- Ba2CaWO6 in C2/m, +1% uniaxial strain along [001]: PET-OMat-S (machine-learned potential) elastic strain energy 0.675 meV per atom, stress along the uniaxial loading direction (positive for tension) 1.429 GPa
- Al<sub>2</sub>SiTe in I-42d, tetragonal, +2.25% shear strain between [001] and [100]: r²SCAN elastic strain energy 1.730 meV per atom, tangential stress 0.933 GPa
- TiGeO<sub>4</sub> in Cmmm, orthorhombic, +0.75% uniaxial strain along [001]: PET-MAD-S 1.6 (machine-learned potential) elastic strain energy 0.669 meV per atom, stress along the uniaxial loading direction (positive for tension) 2.933 GPa
- Cu<sub>2</sub>Ga<sub>2</sub>SeTe<sub>3</sub> in C2, monoclinic, -3.6% biaxial strain in the (001) plane, other dimensions held: r2SCAN+SOC elastic strain energy 30.64 meV per atom, average in-plane stress (tensile positive) -5.697 GPa